Computed values

Calculations on orthorhombic FeNiB (Ima2) with DFT (PBEsol) yield a lattice constant a of 4.184 Å, a lattice constant b of 4.994 Å, a lattice constant c of 4.963 Å, a density of 8.028 g/cm³, a mean distance to the nearest neighbour of 2.112 Å and a shortest distance between two atoms of 2.092 Å.
Calculations on Sn substituting for Hg in Mg2Hg (Pnma) (1 in 8) with DFT-LDA yield a density of states within about 0.4 eV of the Fermi level of 0.332 states/eV per atom.
With DFT (PBEsol), we obtain for the hexagonal FePd(10-10) surface (P63/mmc) (4.6 Å film) a net magnetic moment of 1.65 μB/atom.
Calculations on a sheet of InS (P63/mmc) (3 layers) with DFT-LDA yield an electron affinity of 5.13 eV.
Calculations on an isolated sheet of trigonal HfSSe (P3m1) (3 layers) with PBE+D3(BJ) yield an electron affinity of 5.07 eV.
Calculations on monoclinic ordered Sn0.5Ge0.5Se (P21/m) with vdW-DF-cx (remark: doubtful: it includes the strain energy of another functional's geometry) yield a formation energy of -0.40 eV/atom.
Calculations on the monoclinic BaSeS3(001) surface (P21/m) (6.8 Å film) with DFT (PBEsol) yield an electron affinity of 3.73 eV.
With DFT-LDA, we obtain for P_S (site 3 of 4) in triclinic MoReS4 (P-1) (1 in 16) (remark: doubtful: it includes the strain energy of another functional's geometry) a substitution energy of 0.55 eV.